Calculated properties

compound  space group  method  result
silver copper vanadium telluride (Ag₂CuVTe₄)  P-42m, no. 111  r2SCAN+rVV10  E_hull 63 meV/atom; cohesion energy 3.37 eV atom⁻¹; density ρ 6.00 g/cm³; spin-orbit-corrected formation energy per atom -0.190 eV atom⁻¹
AsMnO₈Y₂  I-4m2, no. 119  r2SCAN+U and HSE06  frequency of the highest polar LO mode 937 cm^-1